Crystal  Case  Method  Remark  Result
Pca2_1 ZrO2 (101) slab in vacuum (8 cation layers)  polarization along c, per 37 Å² cell: 2 H2O on each side, 1 H⁺ removed from the positive side and added to the negative side  PBEsol on r²SCAN+rVV10 geometries  not checked against measurements; sensitive to the arrangement of H  vacuum level (VL) offset of the +P face with respect to the −P face 0.92 eV
Pca2_1 HfO2 (111) slab in vacuum (4 cation layers)  polarization along c, 1 OH⁻ adsorbed on the positive surface and 1 H⁺ on the negative surface per 45 Å² cell  PBEsol on r²SCAN+rVV10 geometries  not checked against measurements; sensitive to the arrangement of H  vacuum level (VL) offset of the +P face with respect to the −P face 0.41 eV
a free-standing (111) film of 2 cation layers cut from polar orthorhombic (Pca21) Hf0.5Zr0.5O2  polar axis c, Hf and Zr in alternate planes, with 4 H2O taken up on each face and 1 × (H⁺ taken off on the positive face and H⁺ added on the negative face) per 45 Å² cell  HSE06 on r²SCAN+rVV10 geometries  not checked against measurements; some molecules are loosely bound and turn easily; sensitive to the arrangement of H  vacuum level (VL) offset of the +P face with respect to the −P face 1.07 eV; ionisation energy change ΔIE from the bare film (bulk band-edge reference, two-face average) -1.57 eV